Within DFT-PBEsol, substitutional B on the O site (4-fold site) in F1 K1 Nb4 O5 (space group P4/mmm) (10% B doping) is found to have a D(E) averaged from about 0.4 eV below to about 0.4 eV above E_F of 0.354 states/eV per atom.

Within r2SCAN+rVV10, a neutral Sb antisite on the As site in As1 Ga3 P1 Sb1 (space group P3m1) (24-atom simulation cell) is found to have a D(E) averaged from about 0.4 eV below to about 0.4 eV above E_F of 0.027 states/eV per atom.

Within rev-vdW-DF2, a neutral vacancy on the C sublattice in C1 Hf4 N3 (space group Cmmm) (32-atom simulation cell) is found to have a D(E) averaged from about 0.4 eV below to about 0.4 eV above E_F of 0.282 states/eV per atom.

Within PBE+D3(BJ), GeSi2C2Sn (space group P3m1) is found to have a D(E) averaged from about 0.4 eV below to about 0.4 eV above E_F of 0.111 states/eV per atom.

A neutral C interstitial in B2 RuAl (space group Pm-3m) (32-atom cell) was studied in DFT-PBE, where its D(E) averaged from about 0.4 eV below to about 0.4 eV above E_F equals 0.600 states/eV per atom.

Pt substituting for Co in Co (space group Fm-3m) (1 in 27) was studied in DFT-PBEsol, where its D(E) averaged from about 0.4 eV below to about 0.4 eV above E_F equals 1.130 states/eV per atom, its spin polarisation near the Fermi level equals -61.07 %, its net spin magnetic moment per cell equals 42.9 μ_B and its largest on-site spin moment equals 1.671 μ_B.

Within DFT-r2SCAN, substitutional Li on the Zn site in CsCl-type LaZn (space group Pm-3m) (sublattice concentration 1/16) is found to have a D(E) averaged from about 0.4 eV below to about 0.4 eV above E_F of 0.942 states/eV per atom.

Mo2SeTe3 (space group Pm) was studied in rev-vdW-DF2, where its D(E) averaged from about 0.4 eV below to about 0.4 eV above E_F equals 0.359 states/eV per atom.

Within DFT-PBEsol, a neutral O interstitial in B1 W2 (space group I4/mcm) (-2% biaxial strain in the (001) plane, 24-atom supercell) is found to have a D(E) averaged from about 0.4 eV below to about 0.4 eV above E_F of 0.506 states/eV per atom.

Within DFT-r2SCAN, substitutional In on the Si site (site 3 of 3) in C5 Mo2 Si3 (space group R3m) (sublattice concentration 1/12) is found to have a D(E) averaged from about 0.4 eV below to about 0.4 eV above E_F of 0.322 states/eV per atom.

Within DFT-PBE, MoNbS4 (space group P-6m2) (under -1.2% of biaxial strain in the (0001) plane) is found to have a D(E) averaged from about 0.4 eV below to about 0.4 eV above E_F of 0.361 states/eV per atom.

Substitutional Ga on the Zn site in Cu1 O2 Zn1 (space group P3m1) (11.1% Ga doping) was studied in DFT-PBEsol, where its D(E) averaged from about 0.4 eV below to about 0.4 eV above E_F equals 0.688 states/eV per atom.

Co1 P1 Re1 (space group Pnma) was studied in vdW-DF-C09, where its D(E) averaged from about 0.4 eV below to about 0.4 eV above E_F equals 0.814 states/eV per atom.

C2 Hf5 N3 (space group C2/m) was studied in DFT-PBEsol, where its D(E) averaged from about 0.4 eV below to about 0.4 eV above E_F equals 0.242 states/eV per atom.

Substitutional Zn on the Al site (next to 8 Al and 4 Ti) in Al1 Ga1 Ti1 (space group I-4m2) (sublattice concentration 1/8) was studied in DFT (LDA), where its D(E) averaged from about 0.4 eV below to about 0.4 eV above E_F equals 0.439 states/eV per atom.

Within DFT-PBEsol, substitutional Sc on the Ti site in a sheet of Se2 Ti1 (14.3% Sc doping) is found to have a D(E) averaged from about 0.4 eV below to about 0.4 eV above E_F of 0.220 states/eV per atom.

Within vdW-DF-C09, Hf3ZrMoWN6 (space group R3) is found to have a D(E) averaged from about 0.4 eV below to about 0.4 eV above E_F of 0.406 states/eV per atom.

Within DFT-r2SCAN, a neutral Li vacancy in body-centered cubic Li (54-atom simulation cell) is found to have a D(E) averaged from about 0.4 eV below to about 0.4 eV above E_F of 0.439 states/eV per atom.

A neutral O vacancy in CuO (space group P42/mmc) (32-atom cell) was studied in MS2, where its D(E) averaged from about 0.4 eV below to about 0.4 eV above E_F equals 0.554 states/eV per atom.

Substitutional S on the N site in anti-NiAs-type NbN (sublattice concentration 1/18) was studied in DFT-PBEsol, where its D(E) averaged from about 0.4 eV below to about 0.4 eV above E_F equals 0.227 states/eV per atom.

TiSiGe (space group Fdd2) was studied in DFT-PBE, where its D(E) averaged from about 0.4 eV below to about 0.4 eV above E_F equals 0.362 states/eV per atom.

Ga substituting for Si in MoSi (space group P213) (6.25% Ga) was studied in DFT-PBE (remark: doubtful: the average over energy may be far from the value at the Fermi level itself, and can even change the other way), where its D(E) averaged from about 0.4 eV below to about 0.4 eV above E_F equals 0.665 states/eV per atom.

O substituting for N (next to 2 Mo and 4 W) in WMoN2 (space group Pmm2) (1 in 16) was studied in DFT-PBE, where its D(E) averaged from about 0.4 eV below to about 0.4 eV above E_F equals 0.527 states/eV per atom.

B12 Sc1 (space group Fm-3m) was studied in r2SCAN+rVV10 (remark: doubtful), where its D(E) averaged from about 0.4 eV below to about 0.4 eV above E_F equals 0.076 states/eV per atom.